{"compound": "WSi2", "space_group": "I4/mmm", "system": "randomly placed W vacancies, 12.2 per 100 lattice sites, or 37% of the W sites, atoms at rest, averaged over directions", "method": "PBEsol + Kubo-Greenwood", "remark": "not checked against measurements; over 15% unsure, as the sampled cells differ; the true value may be far higher, owing to localization; the host has few or slow carriers, so it may be off severalfold; many defects may have changed form on relaxing; a cell changed shape, which a film might not allow", "residual resistivity [μΩ cm]": 425, "residual resistivity per defect concentration [μΩ cm per % of sites]": 35}
{"compound": "gaseous Co(acac)2⁺", "system": "quintet, cation of: bis(acetylacetonato)cobalt", "method": "ωB97X-D3(BJ)", "Co-O distance (center to ligand) [Å]": 1.850, "smallest O-Co-O angle [degrees]": 94, "largest O-Co-O angle [degrees]": 118}